DFT results

Q: What does LAK on r²SCAN geometries give for a Ga atom (bonded to 4 O; 3.18 Å from the defect) at interstitial H (charge -1; as H on metal; nearest metals In at 1.9 Å, In at 2.0 Å, In at 2.3 Å, Ga at 3.2 Å and In at 3.3 Å) in amorphous In-Ga oxide (In:Ga = 2:1) (remark: such values missed their lab check; a learned potential made the glass; usually not the lowest form at this charge)?
A: The nuclear quadrupole coupling constant C_Q of ⁷¹Ga is 12.8 MHz.